Calculated properties

ScIr3, (111)-oriented film, about 9 Å thick, with La for the outermost Sc by r²SCAN (remark: doubtful) → electronic DOS in a window of about ±0.2 eV centered on the Fermi energy 0.720 states/eV per atom
(001) B1 HfC surface, 18.4 Å film by WC → electronic DOS in a window of about ±0.2 eV centered on the Fermi energy 0.116 states/eV per atom
(100) GaSb surface [I-4m2], 13.6 Å film by LDA → electronic DOS in a window of about ±0.2 eV centered on the Fermi energy 0.428 states/eV per atom
Ti4S4TeSe3 [P3m1], sheet, 1 layer by RPBE → electronic DOS in a window of about ±0.2 eV centered on the Fermi energy 0.273 states/eV per atom
ScPdZnAl [F-43m] by PW91 → electronic DOS in a window of about ±0.2 eV centered on the Fermi energy 0.433 states/eV per atom, average vF 5.366 10⁵ m/s
GdPd2P2 [I4/mmm], (100) surface, 4.1 Å film by PBE (remark: doubtful) → electronic DOS in a window of about ±0.2 eV centered on the Fermi energy 0.555 states/eV per atom, spin polarization near the Fermi level -29.73 %
B1 ZrC by PBEsol → electronic DOS in a window of about ±0.2 eV centered on the Fermi energy 0.156 states/eV per atom, average vF 5.601 10⁵ m/s
WSiC2 [P3m1], (11-20) surface, 7.7 Å film by r²SCAN → electronic DOS in a window of about ±0.2 eV centered on the Fermi energy 0.324 states/eV per atom
(100) Al3In surface [I4/mmm], 6.3 Å film by PBEsol → electronic DOS in a window of about ±0.2 eV centered on the Fermi energy 0.436 states/eV per atom
TaS2 [R-3m] by LDA → electronic DOS in a window of about ±0.2 eV centered on the Fermi energy 0.481 states/eV per atom, average vF 5.392 10⁵ m/s
(100) MoGeSi surface [Pmn2_1], 5.1 Å film by r²SCAN → electronic DOS in a window of about ±0.2 eV centered on the Fermi energy 0.574 states/eV per atom
dhcp Pd [P63/mmc], (0001) surface, 4.5 Å film by optB88-vdW → electronic DOS in a window of about ±0.2 eV centered on the Fermi energy 2.451 states/eV per atom